Computed values

Task: estimate the r²SCAN result for NaLiTiCrSe4 (space group P2) (2 + 2 superlattice).
Answer: mass density 4.608 g cm⁻³, average distance from each atom to its closest neighbor 2.637 Å, a-axis length 6.540 Å, unit cell dimension b 7.501 Å, c-axis lattice parameter 6.891 Å and conventional unit-cell parameter β 108.2 degrees